First-principles data

At the DFT (r2SCAN) level, the Ca-Ag-Ga compound CaAgGa (C2/m) shows a mean Bader basin volume V$_{Bader}$ of Ca of 14.6 Å3, a mean Bader basin volume V$_{Bader}$ of Ag of 27.0 Å3 and a mean Bader basin volume V$_{Bader}$ of Ga of 24.4 Å3.
At the DFT (r2SCAN) level, calcium stannate (C2/c) shows a mean Bader basin volume V$_{Bader}$ of Ca of 12.0 Å3, a mean Bader basin volume V$_{Bader}$ of Sn of 9.6 Å3 and a mean Bader basin volume V$_{Bader}$ of O of 13.7 Å3.
At the DFT (r2SCAN) level, the Mg-Pd compound Mg$_3$Pd (Pmmn) shows a mean Bader basin volume V$_{Bader}$ of Mg of 7.5 Å3 and a mean Bader basin volume V$_{Bader}$ of Pd of 50.3 Å3.
According to DFT (r2SCAN), MnCo3Si4 (R3) has a mean Bader basin volume V$_{Bader}$ of Mn of 10.5 Å3, a mean Bader basin volume V$_{Bader}$ of Co of 11.0 Å3 and a mean Bader basin volume V$_{Bader}$ of Si of 10.7 Å3.
At the DFT (r2SCAN) level, Na$_5$SrNbP$_4$ (sodium strontium niobium phosphide) (Cc) shows a mean Bader basin volume V$_{Bader}$ of Na of 10.8 Å3, a mean Bader basin volume V$_{Bader}$ of Sr of 20.0 Å3, a mean Bader basin volume V$_{Bader}$ of Nb of 15.9 Å3 and a mean Bader basin volume V$_{Bader}$ of P of 45.6 Å3.
At the DFT (r2SCAN) level, CeTa$_4$O$_{12}$ (cerium tantalum oxide) (I4/mmm) shows a mean Bader basin volume V$_{Bader}$ of Ce of 14.7 Å3, a mean Bader basin volume V$_{Bader}$ of Ta of 9.1 Å3 and a mean Bader basin volume V$_{Bader}$ of O of 14.7 Å3.
According to DFT (r2SCAN), BaInTaO5 (C2/c) has a mean Bader basin volume V$_{Bader}$ of Ba of 24.3 Å3, a mean Bader basin volume V$_{Bader}$ of In of 15.0 Å3, a mean Bader basin volume V$_{Bader}$ of Ta of 9.0 Å3 and a mean Bader basin volume V$_{Bader}$ of O of 15.4 Å3.
According to DFT (r2SCAN), the Ir-Pt compound IrPt$_3$ (P4/nmm) has a mean Bader basin volume V$_{Bader}$ of Ir of 14.2 Å3 and a mean Bader basin volume V$_{Bader}$ of Pt of 15.3 Å3.
At the DFT (r2SCAN) level, AuGa$_2$Li$_2$Mg$_2$Pd (P$\bar{4}$m2) shows a mean Bader basin volume V$_{Bader}$ of Li of 3.5 Å3, a mean Bader basin volume V$_{Bader}$ of Mg of 6.2 Å3, a mean Bader basin volume V$_{Bader}$ of Pd of 29.1 Å3, a mean Bader basin volume V$_{Bader}$ of Au of 32.9 Å3 and a mean Bader basin volume V$_{Bader}$ of Ga of 21.2 Å3.
At the DFT (r2SCAN) level, Hf5Ru4Ir (P4/mmm) shows a mean Bader basin volume V$_{Bader}$ of Hf of 12.7 Å3, a mean Bader basin volume V$_{Bader}$ of Ru of 20.9 Å3 and a mean Bader basin volume V$_{Bader}$ of Ir of 22.3 Å3.
At the DFT (r2SCAN) level, the Mg-Zr-Pd-Bi compound MgZrPd$_2$Bi$_2$ (I$\bar{4}$2d) shows a mean Bader basin volume V$_{Bader}$ of Mg of 6.9 Å3, a mean Bader basin volume V$_{Bader}$ of Zr of 16.1 Å3, a mean Bader basin volume V$_{Bader}$ of Pd of 24.8 Å3 and a mean Bader basin volume V$_{Bader}$ of Bi of 31.6 Å3.
At the DFT (r2SCAN) level, the Cr-Cu-Ga compound CrCu$_5$Ga$_2$ (P4/mmm) shows a mean Bader basin volume V$_{Bader}$ of Cr of 11.4 Å3, a mean Bader basin volume V$_{Bader}$ of Cu of 12.5 Å3 and a mean Bader basin volume V$_{Bader}$ of Ga of 13.7 Å3.
According to DFT (r2SCAN), the Mg-Pt-Ga compound Mg$_5$Pt$_6$Ga (Immm) has a mean Bader basin volume V$_{Bader}$ of Mg of 5.1 Å3, a mean Bader basin volume V$_{Bader}$ of Pt of 24.4 Å3 and a mean Bader basin volume V$_{Bader}$ of Ga of 11.5 Å3.
According to DFT (r2SCAN), ordered Sr$_{0.625}$Ca$_{0.375}$ (Cmmm) has a mean Bader basin volume V$_{Bader}$ of Sr of 40.8 Å3 and a mean Bader basin volume V$_{Bader}$ of Ca of 68.9 Å3.
According to r²SCAN+rVV10, ordered K$_{0.5}$Na$_{0.5}$PbAs (P3m1) has a mean Bader basin volume V$_{Bader}$ of K of 23.0 Å3, a mean Bader basin volume V$_{Bader}$ of Na of 10.3 Å3, a mean Bader basin volume V$_{Bader}$ of Pb of 37.7 Å3 and a mean Bader basin volume V$_{Bader}$ of As of 36.1 Å3.
According to DFT (r2SCAN), La$_3$Al$_2$RhO$_9$ (lanthanum aluminum rhodium oxide) (P$\bar{3}$m1) has a mean Bader basin volume V$_{Bader}$ of La of 17.1 Å3, a mean Bader basin volume V$_{Bader}$ of Al of 3.0 Å3, a mean Bader basin volume V$_{Bader}$ of Rh of 10.4 Å3 and a mean Bader basin volume V$_{Bader}$ of O of 11.3 Å3.
At the DFT (r2SCAN) level, Ba4NiAu (C2/c) shows a mean Bader basin volume V$_{Bader}$ of Ba of 37.5 Å3, a mean Bader basin volume V$_{Bader}$ of Ni of 42.1 Å3 and a mean Bader basin volume V$_{Bader}$ of Au of 51.4 Å3.
At the r²SCAN+rVV10 level, B$_2$O$_5$Te (C2/c) shows a mean Bader basin volume V$_{Bader}$ of B of 1.6 Å3, a mean Bader basin volume V$_{Bader}$ of Te of 18.4 Å3 and a mean Bader basin volume V$_{Bader}$ of O of 16.1 Å3.
At the DFT (r2SCAN) level, the Nb-Au compound Nb$_3$Au$_2$ (I4/mmm) shows a mean Bader basin volume V$_{Bader}$ of Nb of 15.9 Å3 and a mean Bader basin volume V$_{Bader}$ of Au of 20.0 Å3.
At the DFT (r2SCAN) level, the Y-Ru-Al compound Y$_2$Ru$_5$Al$_9$ (I4/mmm) shows a mean Bader basin volume V$_{Bader}$ of Y of 14.8 Å3, a mean Bader basin volume V$_{Bader}$ of Ru of 28.6 Å3 and a mean Bader basin volume V$_{Bader}$ of Al of 8.8 Å3.
At the DFT (r2SCAN) level, the Sr-Pd-Al compound Sr$_2$PdAl$_7$ (P$\bar{4}$m2) shows a mean Bader basin volume V$_{Bader}$ of Sr of 19.3 Å3, a mean Bader basin volume V$_{Bader}$ of Pd of 28.9 Å3 and a mean Bader basin volume V$_{Bader}$ of Al of 21.0 Å3.
According to DFT (r2SCAN), the Mg-Mn-Rh-Ga compound MgMnRh$_4$Ga$_2$ (P4/mmm) has a mean Bader basin volume V$_{Bader}$ of Mg of 4.8 Å3, a mean Bader basin volume V$_{Bader}$ of Mn of 9.9 Å3, a mean Bader basin volume V$_{Bader}$ of Rh of 18.0 Å3 and a mean Bader basin volume V$_{Bader}$ of Ga of 11.7 Å3.
At the r²SCAN+rVV10 level, Rb$_2$Se$_2$Te (Imm2) shows a mean Bader basin volume V$_{Bader}$ of Rb of 28.2 Å3, a mean Bader basin volume V$_{Bader}$ of Te of 33.8 Å3 and a mean Bader basin volume V$_{Bader}$ of Se of 37.8 Å3.
At the DFT (r2SCAN) level, Cd4Al6PoO12 (I-43m) shows a mean Bader basin volume V$_{Bader}$ of Cd of 19.3 Å3, a mean Bader basin volume V$_{Bader}$ of Al of 3.5 Å3, a mean Bader basin volume V$_{Bader}$ of Po of 50.3 Å3 and a mean Bader basin volume V$_{Bader}$ of O of 18.1 Å3.